Simulation summary

B2 HfRu [#221]; r2SCAN; unscreened free-carrier plasma energy ħω_p: 4.19 eV; energy of the lowest-lying plasmon: 12.86 eV; absorptance averaged over the solar spectrum in the opaque limit: 48 %; light transmittance τ<sub>v</sub> of a 10 nm layer: 22 %; mean interband ε″ (800–2500 nm): 26
Mg<sub>4</sub>Ag<sub>5</sub>Au [#12]; r2SCAN; unscreened free-carrier plasma energy ħω_p: 7.78 eV; minimum unscreened ħω_p over polarizations: 7.59 eV; energy of the lowest-lying plasmon: 7.78 eV; negative of the ratio of the real to the imaginary part of the permittivity at 633 nm: 1.2; absorptance averaged over the solar spectrum in the opaque limit: 16 %; light transmittance τ<sub>v</sub> of a 10 nm layer: 29 %
ScMgRhCu [#216]; r2SCAN; unscreened free-carrier plasma energy ħω_p: 5.74 eV; energy of the lowest-lying plasmon: 12.72 eV; negative of the ratio of the real to the imaginary part of the permittivity at 633 nm: 0.71; absorptance averaged over the solar spectrum in the opaque limit: 34 %; light transmittance τ<sub>v</sub> of a 10 nm layer: 44 %; mean interband ε″ (800–2500 nm): 33
Y3Pd4As4 [Immm]; r2SCAN; unscreened free-carrier plasma energy ħω_p: 2.79 eV; minimum unscreened ħω_p over polarizations: 1.93 eV; energy of the lowest-lying plasmon: 14.37 eV; absorptance averaged over the solar spectrum in the opaque limit: 54 %; light transmittance τ<sub>v</sub> of a 10 nm layer: 28 %; hyperbolic bandwidth: 0.00 eV
Y<sub>2</sub>ScAg [#44]; r2SCAN; unscreened free-carrier plasma energy ħω_p: 2.78 eV; minimum unscreened ħω_p over polarizations: 2.32 eV; energy of the lowest-lying plasmon: 11.84 eV; negative of the ratio of the real to the imaginary part of the permittivity at 633 nm: 0.01; absorptance averaged over the solar spectrum in the opaque limit: 43 %; light transmittance τ<sub>v</sub> of a 10 nm layer: 31 %
Ga<sub>3</sub>Sn [#225]; r2SCAN; unscreened free-carrier plasma energy ħω_p: 11.34 eV; energy of the lowest-lying plasmon: 13.48 eV; negative of the ratio of the real to the imaginary part of the permittivity at 633 nm: 2.8; absorptance averaged over the solar spectrum in the opaque limit: 8 %; light transmittance τ<sub>v</sub> of a 10 nm layer: 9 %; mean interband ε″ (800–2500 nm): 51
YMgAl<sub>4</sub> [#71]; r2SCAN; unscreened free-carrier plasma energy ħω_p: 4.72 eV; minimum unscreened ħω_p over polarizations: 3.98 eV; energy of the lowest-lying plasmon: 14.15 eV; negative of the ratio of the real to the imaginary part of the permittivity at 633 nm: 0.21; absorptance averaged over the solar spectrum in the opaque limit: 35 %; light transmittance τ<sub>v</sub> of a 10 nm layer: 13 %
Zr<sub>2</sub>RuB<sub>6</sub> [#55]; r2SCAN; unscreened free-carrier plasma energy ħω_p: 3.19 eV; minimum unscreened ħω_p over polarizations: 3.12 eV; energy of the lowest-lying plasmon: 21.91 eV; absorptance averaged over the solar spectrum in the opaque limit: 44 %; light transmittance τ<sub>v</sub> of a 10 nm layer: 27 %; hyperbolic bandwidth: 0.00 eV